Computed values

DFT-PBEsol predicts that PdIrGe in No. 129 (lattice fixed to that of PdNiGe) has an average DOS within approximately ±0.2 eV of the Fermi level of 0.627 states/eV per atom.
SCAN predicts that YLuO$_3$ in No. 155 has a conduction-band effective mass of 0.44 m0.